- SrPtGe$_3$(100) slab (I4mm, tetragonal): RPBE DFT-RPBE adsorption energy E$_{ad}$ of molecularly adsorbed CO$_2$ -0.66 eV